Simulation summary

Formula; Symmetry; Method; Calculated band gap [eV]
C₅H₅ClN₄; Cmce, No. 64; HSE06 hybrid DFT; 3.9